## orthorhombic Li2TlCl3 in Immm, orthorhombic, (0 1 0) surface plane, slab thickness = 10.2 Å
r²SCAN results
IP: 6.91 eV

## tetragonal Cs2CdGeTe4 in I-42m, tetragonal, (1 0 0) surface plane, slab thickness = 4.5 Å
WC results
IP: 4.90 eV

## Cd5SSe4 in I-4m2, (100) surface, 4.3 Å film
HSE06 results
IP: 6.29 eV

## triclinic Pb2AuI7 in P-1, triclinic, (1 0 0) surface plane, slab thickness = 4.3 Å
HSE06 results
IP: 6.60 eV